neutral complex [Mn(HPO4)(H2O)5] in water, octahedral, sextet, ligand bound by 1 phosphoryl O, protonated at phosphoryl O; ligand, in any protonation state: phosphate by B3LYP-D4/C-PCM with no outer waters -> bond length from Mn to the ligand's phosphoryl O 2.086 Å, shortest manganese–water bond length 2.229 angstrom, greatest manganese–oxygen bond length to an aqua ligand 2.262 angstrom